Simulation summary

When the gas-phase dissociative ionization e⁻ + Co(CO)2(NO)(NMe3) → Co(CO)(NO)(NMe3) + CO⁺ + 2 e⁻ is calculated with ωB97M-V//ωB97X-D3(BJ) (remark: not checked against measurements; spin-contaminated), the thermochemical threshold at 0 K is 15.27 eV. When a titanium-on-niobium substitution (Ti_Nb) in NbB2 (space group P6/mmm, #191) is calculated with r²SCAN, the Bader charge on Ti is 1.52 e, the Ti magnetic moment is 0 μB, the trace of the relaxation volume tensor is -2.0 Å^3, the closest Ti-B contact is 2.42 Å and the closest Ti-Nb contact is 3.10 Å.